[transition-state theory on r2SCAN+rVV10] amorphous HfO2 with 6.7 OH per nm², reaction FC6H4NH2* → FC6H4NH2 at a full inhibitor layer of FC6H4NH2 (bound by FC6H4NH2 + OH* → C6H5NF* + H2O; 3.3 per nm²), 1.19 nm² cell (remark: this method missed its lab check on layers' densities and losses; one patch of a glass that a learned potential made; the saddle may be that of another motion): log10(net TOF / s⁻¹) at 150 °C, without competing reactions = 3.8, log10(net TOF / s⁻¹) at 250 °C, without competing reactions = 6.5, log10(net TOF / s⁻¹) at 350 °C, without competing reactions = 8.3, log10(net TOF / s⁻¹) at 450 °C, without competing reactions = 9.5
[transition-state theory on optB88-vdW//r2SCAN+rVV10] clean (111) facet of Cu, reaction MoO2(acac)2 → MoO2(acac)* + acac* (MoO2(acac)2 = bis(acetylacetonato)dioxomolybdenum), surface cell area 1.48 nm², p = 10 Pa (remark: r2SCAN+rVV10 missed its lab check on sticking probabilities; a higher saddle may lie on the way; crowded by its periodic images; the product can fall back, so it assumes a further step that takes 1 s; the saddle may be that of another motion; with estimated vibrations): log10(net TOF / s⁻¹) at 150 °C, without competing reactions = -7.4, log10(net TOF / s⁻¹) at 250 °C, without competing reactions = -6.7, log10(net TOF / s⁻¹) at 350 °C, without competing reactions = -8.1, log10(net TOF / s⁻¹) at 450 °C, without competing reactions = -9.2
[transition-state theory on ωB97M-V//r2SCAN+rVV10] Si(100)-(2×1):OH,H (one pair per dimer, OH confined to one side of the dimer row), reaction O-[C3H9Si]* + HfCl4 → O-HfCl3* + [C3H9Si]Cl at a full inhibitor layer of (dimethylamino)trimethylsilane (bound by SiMe3(NMe2) + H* → SiC3H9* + C2H7N; 3.4 per nm²), less one molecule per cell,, surface cell area 1.18 nm², p = 10 Pa (remark: not checked against measurements; with estimated vibrations): log10(net TOF / s⁻¹) at 150 °C, without competing reactions = -13.3, log10(net TOF / s⁻¹) at 250 °C, without competing reactions = -10.7, log10(net TOF / s⁻¹) at 350 °C, without competing reactions = -9.1
[transition-state theory on rev-vdW-DF2//r2SCAN+rVV10] bare Mo(110), reaction [C8H17O3P]H* + MoCl5 → [C8H17O3P]MoCl4* + HCl at a full inhibitor layer of octylphosphonic acid (bound by OctPO3H2 → PC8H18O3* + ½ H2; 5.9 per nm²), less one molecule per cell,, 1.54 nm² cell, gas at 10 Pa (remark: not checked against measurements; a higher saddle may lie on the way; each molecule is taken to wait as the bound ion; from a constrained structure, not a true saddle; the adsorbed precursor is ionized, so this holds only at about one per cell; the reference layer relaxed to a lower form; with estimated vibrations): log10(net TOF / s⁻¹) at 250 °C, without competing reactions = -5.0, log10(net TOF / s⁻¹) at 400 °C, without competing reactions = -3.9, log10(net TOF / s⁻¹) at 550 °C, without competing reactions = -3.3
[transition-state theory on optB88-vdW//r2SCAN+rVV10] clean (0001) facet of Ru, reaction [C9H15N2]* + Ru(EtCp)2 → EtCp* + [C9H15N2]Ru(EtCp)* (Ru(EtCp)2 = bis(ethylcyclopentadienyl)ruthenium) at a full inhibitor layer of 1,3-diisopropylimidazol-2-ylidene (bound by IiPr → C9H15N2* + ½ H2; 1.9 per nm²), surface cell area 1.57 nm², p = 10 Pa (remark: not checked against measurements; from a constrained structure, not a true saddle; the final products' energy is unknown; with estimated vibrations): log10(net TOF / s⁻¹) at 150 °C, without competing reactions = -64.5, log10(net TOF / s⁻¹) at 250 °C, without competing reactions = -52.5, log10(net TOF / s⁻¹) at 350 °C, without competing reactions = -44.3
[transition-state theory on ωB97M-V//r2SCAN+rVV10] 4H-SiC(0001), with one OH on each top Si atom, reaction O-H* + Hf(OtBu)4 → O-Hf(OtBu)3* + tBuOH (Hf(OtBu)4 = tetrakis(tert-butoxo)hafnium), 1.80 nm² cell, gas at 10 Pa (remark: r2SCAN+rVV10 missed its lab check on sticking probabilities; on the hexagonally stacked one of this polytype's two terraces): log10(net TOF / s⁻¹) at 150 °C, without competing reactions = -1.0, log10(net TOF / s⁻¹) at 250 °C, without competing reactions = -2.2, log10(net TOF / s⁻¹) at 350 °C, without competing reactions = -3.0, log10(net TOF / s⁻¹) at 450 °C, without competing reactions = -3.6
[transition-state theory on optB88-vdW//r2SCAN+rVV10] pristine (100) surface of TiN, reaction RuO4 → RuO3* + O* at a full inhibitor layer of 1,2,4-triazole (bound by triazole → C2H2N3* + ½ H2; 5.6 per nm²), surface cell area 1.78 nm², p = 10 Pa (remark: not checked against measurements; from a constrained structure, not a true saddle; the top may be a constrained point on the way into the layer; with estimated vibrations): log10(net TOF / s⁻¹) at 350 °C, without competing reactions = -8.3
[transition-state theory on rev-vdW-DF2//r2SCAN+rVV10] clean (0001) facet of Co, reaction MoCl5 → MoCl4* + Cl* at a full inhibitor layer of butanal (bound by butanal → C4H7O* + ½ H2; 6.1 per nm²), less one molecule per cell,, surface cell area 1.47 nm², p = 10 Pa (remark: not checked against measurements; a higher saddle may lie on the way; its electronic state is in doubt; no saddle was found; the adsorbed precursor is ionized, so this holds only at about one per cell; the inhibitors move aside, over an unknown barrier; the product can fall back, so it assumes a further step that takes 1 s; the products lie above the transition state; the rate leaves out the wait in a deeper state, so may be far too fast; the reference layer relaxed to a lower form; with estimated vibrations): log10(net TOF / s⁻¹) at 250 °C, without competing reactions = -4.5, log10(net TOF / s⁻¹) at 400 °C, without competing reactions = -6.7, log10(net TOF / s⁻¹) at 550 °C, without competing reactions = -8.0
[transition-state theory on rev-vdW-DF2//r2SCAN+rVV10] clean (110) facet of W, reaction [C8H18O3P]* + MoCl5 → Cl* + [C8H18O3P]MoCl4* at a full inhibitor layer of octylphosphonic acid (bound by OctPO3H2 → PC8H18O3* + ½ H2; 5.4 per nm²), less one molecule per cell,, surface cell area 1.48 nm², p = 10 Pa (remark: not checked against measurements; from a constrained structure, not a true saddle; the adsorbed precursor is ionized, so this holds only at about one per cell; the product can fall back, so it assumes a further step that takes 1 s; the reference layer relaxed to a lower form; with estimated vibrations): log10(net TOF / s⁻¹) at 250 °C, without competing reactions = 0.4, log10(net TOF / s⁻¹) at 400 °C, without competing reactions = -2.8, log10(net TOF / s⁻¹) at 550 °C, without competing reactions = -4.8
[transition-state theory on r2SCAN+rVV10] amorphous SiO2 with 4.1 OH per nm², reaction [C8H17O3P]H* + MoCl5 → [C8H17O3P]MoCl4* + HCl at a full inhibitor layer of octylphosphonic acid (bound by OctPO3H2 + OH* → PC8H18O3* + H2O; 4.1 per nm²), 1.45 nm² cell, gas at 10 Pa (remark: not checked against measurements; a higher saddle may lie on the way; no saddle was found; one patch of a glass that a learned potential made; the products lie above the transition state; the slab has a lower form; with estimated vibrations): log10(net TOF / s⁻¹) at 250 °C, without competing reactions = -9.2, log10(net TOF / s⁻¹) at 400 °C, without competing reactions = -7.2, log10(net TOF / s⁻¹) at 550 °C, without competing reactions = -5.9
[transition-state theory on rev-vdW-DF2//r2SCAN+rVV10] bare CoSi₂(111) with the surface stacking sequence Si/Co/Si, reaction Ru(tmm)(CO)3 → Ru(tmm)(CO)2* + CO* (with further changes of bonds; Ru(tmm)(CO)3 = tricarbonyl(trimethylenemethane)ruthenium), surface cell area 1.10 nm², p = 10 Pa (remark: this method missed its lab check on sticking probabilities; a higher saddle may lie on the way; a lower path may exist; a lower, reacted state exists; includes a rearrangement of the surface; other bonds change too; the adsorbed molecule has a nearly broken bond; the product can fall back, so it assumes a further step that takes 1 s): log10(net TOF / s⁻¹) at 150 °C, without competing reactions = 0.0, log10(net TOF / s⁻¹) at 250 °C, without competing reactions = 0.1, log10(net TOF / s⁻¹) at 350 °C, without competing reactions = 0.2, log10(net TOF / s⁻¹) at 450 °C, without competing reactions = 0.2
[transition-state theory on r2SCAN+rVV10] amorphous TiO2 with 4.1 OH per nm², reaction O-[C3H9Si]* + TiCl4 → O-TiCl3* + [C3H9Si]Cl at a full inhibitor layer of (dimethylamino)trimethylsilane (bound by SiMe3(NMe2) + H* → SiC3H9* + C2H7N; 3.4 per nm²), less one molecule per cell,, 1.46 nm² cell, gas at 10 Pa (remark: not checked against measurements; one patch of a glass that a learned potential made; with estimated vibrations): log10(net TOF / s⁻¹) at 150 °C, without competing reactions = -4.0, log10(net TOF / s⁻¹) at 250 °C, without competing reactions = -3.4, log10(net TOF / s⁻¹) at 350 °C, without competing reactions = -3.0
[transition-state theory on optB88-vdW//r2SCAN+rVV10] amorphous WO₃, OH coverage 4.1 nm⁻² (native WOx model), reaction O-H* + Mo(PhEt)2 → O-Mo(PhEt)(PhEt·H)* (Mo(PhEt)2 = bis(ethylbenzene)molybdenum), surface cell area 1.46 nm², p = 10 Pa (remark: r2SCAN+rVV10 missed its lab check on sticking probabilities; a lower path may exist; a spin crossing wasn't calculated; an electron probably moves on adsorption; one patch of a glass that a learned potential made; the adsorbed molecule is an ion; the path runs on past a lower product; the path was followed in a higher electronic state; the product can fall back, so it assumes a further step that takes 1 s; with estimated vibrations): log10(net TOF / s⁻¹) at 150 °C, without competing reactions = -7.7, log10(net TOF / s⁻¹) at 250 °C, without competing reactions = -6.6, log10(net TOF / s⁻¹) at 350 °C, without competing reactions = -6.2, log10(net TOF / s⁻¹) at 450 °C, without competing reactions = -7.3
[transition-state theory on HSE06-D3(BJ)//r2SCAN+rVV10] (0001) surface of wurtzite CoO bearing 5.7 bridging OH groups per square nanometre, representing cobalt native oxide, reaction [C4H9S]* + MoCl5 → Cl* + [C4H9S]MoCl4 at a full inhibitor layer of butanethiol (bound by BuSH + OH* → C4H9S* + H2O; 5.7 per nm²), surface cell area 1.40 nm², p = 10 Pa (remark: not checked against measurements; from a constrained structure, not a true saddle; in the adsorbed product the ligand only bridges to the surface; its electronic state is in doubt; other bonds change too; the separated products may be too high; the top may be a constrained point on the way into the layer; with estimated vibrations): log10(net TOF / s⁻¹) at 250 °C, without competing reactions = -20.0, log10(net TOF / s⁻¹) at 400 °C, without competing reactions = -15.7, log10(net TOF / s⁻¹) at 550 °C, without competing reactions = -12.9
[transition-state theory on rev-vdW-DF2//r2SCAN+rVV10] amorphous Al₂O₃ with no terminating surface groups, reaction Ru(dmbd)(CO)3 → RuC9H10O3* (in which its C bonds to the surface's O; Ru(dmbd)(CO)3 = tricarbonyl(2,3-dimethylbutadiene)ruthenium), surface cell area 1.11 nm², p = 10 Pa (remark: this method missed its lab check on sticking probabilities; one patch of a glass that a learned potential made; the product can fall back, so it assumes a further step that takes 1 s): log10(net TOF / s⁻¹) at 150 °C, without competing reactions = -4.1, log10(net TOF / s⁻¹) at 250 °C, without competing reactions = -6.4, log10(net TOF / s⁻¹) at 350 °C, without competing reactions = -8.0, log10(net TOF / s⁻¹) at 450 °C, without competing reactions = -9.1
[transition-state theory on rev-vdW-DF2//r2SCAN+rVV10] hydroxylated w-ZnO(0001) with 5.6 bridging OH nm⁻², reaction O-H* + MoCl5 → O-MoCl4* + HCl, surface cell area 1.08 nm², p = 10 Pa (remark: this method missed its lab check on sticking probabilities; a higher saddle may lie on the way; includes a rearrangement of the surface; the polar slab has an unscreened field; the saddle may be that of another motion; with estimated vibrations): log10(net TOF / s⁻¹) at 150 °C, without competing reactions = -5.1, log10(net TOF / s⁻¹) at 250 °C, without competing reactions = -1.6, log10(net TOF / s⁻¹) at 350 °C, without competing reactions = 0.8, log10(net TOF / s⁻¹) at 450 °C, without competing reactions = 2.5
[transition-state theory on r2SCAN+rVV10] bare NiSi(010), in the setting Pnma, whose b is the shortest axis, reaction Ru(EtCp)2 → Ru(EtCp)* + EtCp* (Ru(EtCp)2 = bis(ethylcyclopentadienyl)ruthenium) at a full inhibitor layer of butanethiol (bound by BuSH → C4H9S* + H*; 4.4 per nm²), less one molecule per cell,, 1.13 nm² cell, gas at 10 Pa (remark: not checked against measurements; from a constrained structure, not a true saddle; the final products' energy is unknown; the reference layer relaxed to a lower form; the slab has a lower form; with estimated vibrations): log10(net TOF / s⁻¹) at 150 °C, without competing reactions = -44.6, log10(net TOF / s⁻¹) at 250 °C, without competing reactions = -36.4, log10(net TOF / s⁻¹) at 350 °C, without competing reactions = -30.7
[transition-state theory on rev-vdW-DF2//r2SCAN+rVV10] distorted bare cubic TaN(100) surface, reaction Hf(NMe2)4 → Hf(NMe2)3* + NMe2* (Hf(NMe2)4 = tetrakis(dimethylamido)hafnium) at a full inhibitor layer of ethanol (bound by EtOH → C2H5O* + ½ H2; 7.8 per nm²), surface cell area 1.54 nm², p = 10 Pa (remark: not checked against measurements; a structure isn't fully relaxed; from a constrained structure, not a true saddle; its electronic state is in doubt; the final products' energy is unknown; the ideal slab's distortion is peculiar to this cell; the inhibitors move aside, over an unknown barrier; with estimated vibrations): log10(net TOF / s⁻¹) at 150 °C, without competing reactions = -59.9, log10(net TOF / s⁻¹) at 250 °C, without competing reactions = -49.8, log10(net TOF / s⁻¹) at 350 °C, without competing reactions = -42.9
[transition-state theory on optB88-vdW//r2SCAN+rVV10] hydroxylated hexagonal La₂O₃(0001) slab with a surface OH concentration of 10.0 nm⁻², reaction Ru(tmm)(CO)3 → Ru(tmm)(CO)2* + CO (Ru(tmm)(CO)3 = tricarbonyl(trimethylenemethane)ruthenium) at a full inhibitor layer of aniline (bound by aniline + OH* → C6H6N* + H2O; 3.3 per nm²), less one molecule per cell,, surface cell area 1.20 nm², p = 10 Pa (remark: not checked against measurements; the slab has a lower form; the surface has many forms, and lower ones may exist; with estimated vibrations): log10(net TOF / s⁻¹) at 150 °C, without competing reactions = -12.6, log10(net TOF / s⁻¹) at 250 °C, without competing reactions = -10.5, log10(net TOF / s⁻¹) at 350 °C, without competing reactions = -9.0
[transition-state theory on ωB97M-V//r2SCAN+rVV10] β-Si3N4(0001) with 6.0 OH and 6.0 NH per nm², carrying the product of Mo(cht)(CO)3 → Mo(cht)(CO)2* + CO, reaction Mo(cht)(CO)2* + H2 → Mo(cht)(CO)(H2)* + CO, surface cell area 1.50 nm², p = 10 Pa (remark: not checked against measurements; a lower path may exist; the precursor's own reaction is doubtful; the slab has a lower form): log10(net TOF / s⁻¹) at 150 °C, without competing reactions = -14.1, log10(net TOF / s⁻¹) at 250 °C, without competing reactions = -10.8, log10(net TOF / s⁻¹) at 350 °C, without competing reactions = -8.6, log10(net TOF / s⁻¹) at 450 °C, without competing reactions = -7.0
[transition-state theory on optB88-vdW//r2SCAN+rVV10] bare Pt(111), reaction Ru(acac)3 → C15H20O6Ru* + H* (by C-H scission; Ru(acac)3 = tris(acetylacetonato)ruthenium), 1.67 nm² cell, gas at 10 Pa (remark: r2SCAN+rVV10 missed its lab check on sticking probabilities; assumes that the H is carried off; its electronic state is in doubt; the adsorbed molecule has a nearly broken bond): log10(net TOF / s⁻¹) at 150 °C, without competing reactions = -3.6, log10(net TOF / s⁻¹) at 250 °C, without competing reactions = -0.7, log10(net TOF / s⁻¹) at 350 °C, without competing reactions = 1.3, log10(net TOF / s⁻¹) at 450 °C, without competing reactions = 1.8
[transition-state theory on rev-vdW-DF2//r2SCAN+rVV10] bare C54-TiSi2(001), reaction Hf(MeCp)2Me2 → C14H19Hf* + H* (by C-H scission; Hf(MeCp)2Me2 = dimethylbis(methylcyclopentadienyl)hafnium), 1.57 nm² cell, gas at 10 Pa (remark: this method missed its lab check on sticking probabilities; assumes that the H is carried off; includes a rearrangement of the surface; other bonds change too; the slab has a lower form): log10(net TOF / s⁻¹) at 150 °C, without competing reactions = 3.9, log10(net TOF / s⁻¹) at 250 °C, without competing reactions = 4.0, log10(net TOF / s⁻¹) at 350 °C, without competing reactions = 3.7, log10(net TOF / s⁻¹) at 450 °C, without competing reactions = 3.1